DFT results

r2SCAN-D4//ωB97X-D3(BJ) run on the gas-phase ion-pair formation e⁻ + SiCl2Br2 → SiClBr2⁺ + Cl⁻ + e⁻ (remark: not checked against measurements) finished: E_th (thermochemical, 0 K) = 8.63 eV